First-principles data

Compound	Symmetry	Case	Method	Remark	Result
Fe2 Mo1	P6_3/mmc, hexagonal	-	DFT-PBEsol	doubtful	cell volume per atom 11.7 A^3/atom
Eu1 Ga1 Ni2	P6_3/mmc, hexagonal	-	HISS	-	density of electronic states g(E) within roughly 0.2 eV on either side of the Fermi level 0.417 states/eV per atom; electron spin polarization in an energy window around E_F 6.75 %; largest local spin magnetic moment μ_spin 6.952 μ_B
Hf2 Mo1 O10 W1	Pm, monoclinic	ε_biax = -0.5% in the (001) plane	HSE06@PBE	-	calculated minimum vertical band gap 2.821 eV
Ag2PbSnO4	P-6m2	at 12 GPa	PET-OMAD-S (machine-learned potential)	-	cell volume per atom 14.9 A^3/atom